product complex of the gas-phase reaction SiCl(CH3)3 + Si(OH)3(Si(OH)3) → Si(CH3)3(Si(OH)3) + SiCl(OH)3, singlet; second reactant: a molecular model of an oxygen vacancy, which is an Si-Si bond; surface modeled: silica by ωB97X-D3(BJ) → S − ΣS(free reactants) at 298 K, 1 bar -170.2 J/(mol K), overall charge on the first reactant's atoms by Hirshfeld (stockholder) partitioning -0.11 e
the product complex of the gas-phase ligand exchange Ti(CH3)Cl3 + AlH3 → TiH(CH3)Cl2 + AlH2Cl, singlet by ωB97X-D3(BJ) → S − ΣS(free reactants) at 298 K, 1 bar -139.7 J/(mol K), length of the additional Ti-Al bond between the two reactants 2.73 Å, MBO of the extra Ti–Al bond between the two reactants 0.46, length of the additional Ti-H bond between the two reactants 1.85 Å, MBO of the extra Ti–H bond between the two reactants 0.46, overall charge on the first reactant's atoms by Hirshfeld (stockholder) partitioning -0.10 e